Computed values

crystal; space group; system; theory; result
orthorhombic Ba2 Ga5 Pd1; Cmcm, No. 63; -; r²SCAN; "width of hyperbolic range 0.00 eV; mean interband ε2 from 800 to 2500 nm 43"
orthorhombic La1 O2 Sc1 Se1; Cmcm, No. 63; -; r²SCAN; "electron mass (along a) 0.95 m_e; electron mass (along c) 1.0 m_e; electron mass (along b) 4.3 m_e"
trigonal F9 Mn2 Sn1 Tl3; P-3m1, No. 164; -; r2SCAN+U; largest spin moment within a sphere 4.22 μB
orthorhombic Ca1 Ga1 In1 O4; Cmcm, No. 63; -; r²SCAN; "electrons per atom (filled shells, In 5s) 0.6; band centre from the valence band top (filled shells, In 5s) -4.42 eV; electrons per atom (filled shells, In 5p) 0.7; band centre from the valence band top (filled shells, In 5p) -2.61 eV; electrons per atom (filled shells, Ga 4s) 0.5; band centre from the valence band top (filled shells, Ga 4s) -4.98 eV"
hexagonal Au1 C2 Sb1 Ti4; P-6m2, No. 187; -; r²SCAN; "width of hyperbolic range 0.00 eV; mean interband ε2 from 800 to 2500 nm 49"
orthorhombic Sb2 Sc1 Y1; Pmmn, No. 59; -; r2SCAN+rVV10; volume 27.4 Å³ per atom
tetragonal Au4 La3 Y1; P4/mmm, No. 123; -; r²SCAN; "unscreened plasma energy of free electrons 4.97 eV; least unscreened plasma energy over polarisations 4.16 eV; lowest plasmon 11.83 eV; plasmonic quality −ε1/ε2 at 633 nm 0.31; sunlight absorbed by an opaque piece 37 %; daylight through a 10 nm film 34 %"
monoclinic Bi1 Na5 O5; C2/m, No. 12; -; r2SCAN shifted to the HSE06 gap; "refractive index at 589 nm (at 9° from a) 1.93; refractive index at 589 nm (along b) 1.94; refractive index at 589 nm (nearly perpendicular to the ab plane) 1.96"
rhombohedral Mn1 O3 S1; R-3, No. 148; -; r2SCAN+U; "hole mass (in the ab plane) 4.6 m_e; hole mass (along c) 5.2 m_e"
trigonal Ga1 Sb6 Ti10; P-31m, No. 162; -; r²SCAN; "mean Bader charge (Ti) 1.08 e; mean Bader charge (Ga) -1.27 e; mean Bader charge (Sb) -1.58 e"
orthorhombic Ba1 Cu2 Se2; Fddd, No. 70; -; r²SCAN; "elastic constant (C11) 71.1 GPa; elastic constant (C12) 64.5 GPa; elastic constant (C13) 33.2 GPa; elastic constant (C22) 86.9 GPa; elastic constant (C23) 41.0 GPa; elastic constant (C33) 121 GPa"
orthorhombic Cr1 Cu1 Se4 Zr1; Imma, No. 74; -; HSE; calculated band gap 0.48 eV
triclinic Ba10 Bi9 La1 O30; P-1, No. 2; -; r2SCAN + SOC; "valence spin splitting 0.00 meV; valence spin splitting coefficient α 0.00 eV Å; conduction spin splitting 0.00 meV; conduction spin splitting coefficient α 0.00 eV Å"
rhombohedral Ag2 Au1 Ba1 Mg4; R-3m, No. 166; -; r²SCAN; "interband ε2 (3 eV) 5.1; interband ε2 (5 eV) 2.8"
TaV6Al; Amm2; -; r²SCAN; "states at Fermi level with spin-orbit coupling 1.06 per eV per atom; cohesive energy with spin-orbit coupling 4.95 eV/atom"
orthorhombic Ca2 O4 Rh1; Cmmm, No. 65; -; r²SCAN; "plasma frequency 0.61 eV; rms Fermi velocity 1.41 ×10⁵ m/s; resistivity times mean free path 198 ×10⁻¹⁶ Ω m²; lowest plasma frequency 0.23 eV; highest plasma frequency 0.99 eV; resistivity times mean free path along best axis 82.0 ×10⁻¹⁶ Ω m²"
CdZnTeSe; P3m1; -; HSE; "calculated least direct gap 0.78 eV; calculated band gap with spin-orbit coupling 0.48 eV; calculated least direct gap with spin-orbit coupling 0.48 eV"
monoclinic Cr1 Cu3 F12 Tl2; C2/m, No. 12; -; r2SCAN+U; "other spins edge below the valence band top 0.12 eV; other spins edge above the conduction band bottom 1.53 eV"
Mn2CrVTe6; R3; -; r2SCAN+rVV10; "resistivity times mean free path along worst axis 97.4 ×10⁻¹⁶ Ω m²; spin polarisation of current 39 %"
Sn5S2Br6; C2/m; 119Sn Mössbauer spectrum; r2SCAN+rVV10; mean isomer shift against CaSnO3 or SnO2 3.85 mm/s
tetragonal Ca1 O6 Ta1 W1; P42nm, No. 102; -; r2SCAN+U; mean spins with what they induce (W) 1 μB
Lu2Si2O7; P43212; -; r2SCAN + SOC; "valence spin splitting 25 meV; valence spin splitting coefficient α 0.16 eV Å; conduction spin splitting 0.00 meV"
monoclinic La6 Pd1 Rh3; P21/m, No. 11; -; r²SCAN; "nearest neighbours (La–Rh) 2.79 Å; nearest neighbours (La–Pd) 3.03 Å"
HfRuGa; P-62m; -; r²SCAN; "reflectance (450 nm) 50 %; reflectance (550 nm) 43 %; reflectance (633 nm) 43 %; reflectance (650 nm) 44 %"
rhombohedral Ba2 S1 Te1; R-3m, No. 166; -; r2SCAN+rVV10; "electrons per atom (filled shells, S 3p) 5.5; band centre from the valence band top (filled shells, S 3p) -1.50 eV"
Cs2RbTlF4; P2/m; -; r²SCAN; "mean Bader basin volume (Cs) 34.5 Å³; mean Bader basin volume (Rb) 26.3 Å³; mean Bader basin volume (Tl) 30.8 Å³; mean Bader basin volume (F) 17.3 Å³"
hexagonal Fe3 Ge2 Zr1; P63/mmc, No. 194; -; r²SCAN; "width of hyperbolic range 0.00 eV; mean interband ε2 from 800 to 2500 nm 38"
tetragonal Co5 Mg1 Zr4; P4/mmm, No. 123; -; r²SCAN; "magnetisation 0.20 T; spin polarisation at Fermi level 53 %"
MnFe2I6Br2; P-3; -; r2SCAN+U+rVV10 shifted to the HSE06 gap; "refractive index at long wavelengths 2.21; electronic permittivity 4.89; refractive index at 589 nm 2.93; birefringence at long wavelengths 0.051; birefringence at 589 nm 0.406; onset of direct absorption at 1 per μm 2.13 eV"
TiGa2; Cmmm; -; r²SCAN; "electrons per atom (filled shells, Ti 3d) 3.0; band centre from the Fermi level (filled shells, Ti 3d) -1.77 eV; electrons per atom (filled shells, Ga 4s) 1.0; band centre from the Fermi level (filled shells, Ga 4s) -6.82 eV; electrons per atom (filled shells, Ga 4p) 2.2; band centre from the Fermi level (filled shells, Ga 4p) -3.91 eV"
monoclinic Ir1 Ru3 V2; P2/m, No. 10; -; r²SCAN; "elastic constant (C44) 118 GPa; elastic constant (C55) 121 GPa; elastic constant (C66) 161 GPa; elastic constant (C15) -24.5 GPa; elastic constant (C25) 15.1 GPa; elastic constant (C35) -13.7 GPa"
tetragonal La4 N10 W3; I4/mmm, No. 139; -; r²SCAN; "electrons per atom (filled shells, N 2p) 4.0; band centre from the Fermi level (filled shells, N 2p) -2.84 eV"